Computed values

RuPt2 (Immm, orthorhombic), neutral platinum-on-ruthenium antisite defect (Pt_Ru), 27-atom simulation cell, Pt-rich chemical potentials by MS2 (remark: doubtful: it includes the strain energy of another functional's geometry) → E_form 0.0 eV
ε-HfH2, neutral interstitial nitrogen atom (N_i), 24-atom simulation cell, H-rich chemical potentials by PBE (remark: doubtful: it includes the strain energy of another functional's geometry) → E_form 0.1 eV